Calculated properties

r2SCAN meta-GGA gives an In atom (bonded to 5 O at 1.99 to 2.37 Å) in amorphous InGaZnO4 of low density (4.75 g/cm³) (defect-free, quenched sample 4) (remark: such values missed their lab check, which had only other elements; a learned potential made the glass) a C_Q (e²qQ/h) of ¹¹⁵In of -244 MHz and a quadrupolar asymmetry parameter ηQ of 0.53.